Within DFT (r2SCAN), monoclinic ScNi₂Pd₄ (P2₁/m) is found to have a theoretical density of 9.84 g/cm3, an energy above the convex hull of competing phases of 38 meV atom⁻¹, an E_coh per atom of 4.72 eV atom⁻¹ and a DOS at the Fermi level of 0.66 per eV per atom.

Within DFT (r2SCAN), orthorhombic Hf₅Fe₂Cu (Cmcm) is found to have a net spin moment of 0.0 μB/atom.

Within r2SCAN+rVV10, monoclinic NbO(SeO₃)F (P2₁/c) is found to have a calculated bandgap energy of 3.3 eV.

monoclinic SrTiN₂ (P2₁/c) was studied in DFT (r2SCAN), where its theoretical density equals 4.23 g/cm3 and its E_coh per atom equals 5.45 eV atom⁻¹.

Within DFT (r2SCAN), CaSn4 (R-3m) is found to have a theoretical density of 5.25 g/cm3, an E_coh per atom of 3.28 eV atom⁻¹ and a DOS at the Fermi level of 0.115 per eV per atom.

tetragonal Ta₄V₅B₈ (I4/m) was studied in DFT (r2SCAN), where its net spin moment equals 0.0 μB/atom.

Within DFT (r2SCAN), Nb3Pd4C3 (P4/nmm) is found to have an energy above the convex hull of competing phases of 100 meV atom⁻¹ and a DOS at the Fermi level of 0.54 per eV per atom.

Within DFT (r2SCAN), hexagonal Mo₃SiC₂ (P6̄m2) (spin-restricted) is found to have a theoretical density of 7.99 g/cm3, an E_coh per atom of 6.20 eV atom⁻¹ and a DOS at the Fermi level of 0.498 per eV per atom.

monoclinic Bi₂CoSnO₆ (P2₁) was studied in r2SCAN+U+rVV10, where its maximum local magnetic moment equals 2.61 Bohr magnetons, its μ_0M_s equals 0.00 T and its lowest energy among non-FM spin configurations, referenced to FM equals -14 meV per magnetic atom.

Fe21Ga7O40 (P-1) was studied in r2SCAN+U, where its formation energy per atom equals -1.8 eV atom⁻¹.

Within DFT (r2SCAN), triclinic Mg₂ScCr₃O₆(CO₃)₂ (P1) (remark: the magnetic order is undecided) is found to have a maximum local magnetic moment of 2.30 Bohr magnetons, a μ_0M_s of 0.00 T and a lowest energy among non-FM spin configurations, referenced to FM of -131 meV per magnetic atom.

SbI2Cl (P21) was studied in r2SCAN+rVV10, where its average volume per atom equals 39 A^3/atom.